Computed values

compound & space group & system & functional & remark & result \\
\hline
Ga$_{6}$Cu$_{4}$Y & P$\bar{6}$m2 & Ga-site Si (12-fold site), 16.7% Si-doped & PBEsol & - & electronic density of states near the Fermi level (within about 0.4 eV) 0.302 states/eV per atom \\
Ni4AgIn & F-43m & Pd substituting for Ag, 1 in 4 & vdW-DF3-opt1 & not the ground state; doubtful & electronic density of states near the Fermi level (within about 0.4 eV) 1.022 states/eV per atom \\
CuPtNi$_{7}$ & Fmm2 & - & SOGGA & - & electronic density of states near the Fermi level (within about 0.4 eV) 1.511 states/eV per atom; near-E$_{F}$ spin polarization -58.48 %; highest spin magnetic moment among all atomic sites 0.619 Bohr magnetons \\
FeZr$_{3}$ & P4/mmm & Fe-site Co, site fraction 1/8 & HSE12 & doubtful: the run may have ended in a false, metastable or unconverged electronic or spin state & electronic density of states near the Fermi level (within about 0.4 eV) 0.701 states/eV per atom; near-E$_{F}$ spin polarization -5.29 %; total spin moment per cell 11.74 Bohr magnetons; highest spin magnetic moment among all atomic sites 2.636 Bohr magnetons \\
Sr2Ir3AgSn4 & P-4m2 & neutral Ag-on-Sn antisite (site 1 of 3), 30-atom cell & rev-vdW-DF2 & - & electronic density of states near the Fermi level (within about 0.4 eV) 0.601 states/eV per atom \\
MoTiGe$_{4}$ & Pmn2$_{1}$ & - & LDA & - & electronic density of states near the Fermi level (within about 0.4 eV) 0.580 states/eV per atom \\
BiAu$_{4}$Pd$_{3}$ & I4/mmm & neutral Bi-site vacancy, supercell of 32 atoms & r2SCAN+SOC & - & electronic density of states near the Fermi level (within about 0.4 eV) 0.495 states/eV per atom \\
VTa$_{4}$N$_{5}$ & P$\bar{6}$m2 & neutral vanadium-on-Ta antisite (site 2 of 2), supercell of 40 atoms & PBEsol & - & electronic density of states near the Fermi level (within about 0.4 eV) 0.122 states/eV per atom \\
L12 AgPt$_{3}$ & Pm$\bar{3}$m & Pt-site Ga, 8.33% Ga-doped & HSE06 & - & electronic density of states near the Fermi level (within about 0.4 eV) 0.553 states/eV per atom \\
NbTi2Si2C5 & P3m1 & neutral C vacancy (next to 3 Nb and 1 Si), 30-atom cell & HSE06 & - & electronic density of states near the Fermi level (within about 0.4 eV) 0.271 states/eV per atom \\
Mo$_{3}$Ta$_{2}$Ti & P4/mmm & neutral Ti-site vacancy, supercell of 24 atoms & mBEEF & - & electronic density of states near the Fermi level (within about 0.4 eV) 1.039 states/eV per atom \\
Cd$_{3}$S$_{2}$Se & Immm & neutral Cd-site vacancy (site 2 of 2), supercell of 30 atoms & PBEsol & - & electronic density of states near the Fermi level (within about 0.4 eV) 0.441 states/eV per atom \\